DFT results

PBEsol (partly with r2SCAN force constants) + T-matrix and Boltzmann transport run on β-SiC, Ga dopant on a C site (GaC), RTA at 300 K, q = +2, S = 3/2, n_def = 1×10²⁰ cm⁻³, without phonon–carrier scattering (remark: the same calculation in r2SCAN missed its lab check on dopants that give free carriers; the defect's scattering is probably a little low; leaves out scattering by the defect's spin or reorientation; may not be converged in the phonon mesh; from a small supercell, whose images affect the defect strongly) finished: phonon frequency (below which 50% of the heat is carried) = 2.5 THz, phonon mean free path (below which 50% of the heat is carried) = 1000 nm